DFT results

crystal & space group & functional & volume [Å³/atom] \\
\hline
MgNiF$_6$ & R$\bar{3}$, No. 148 & r2SCAN+U & 11 \\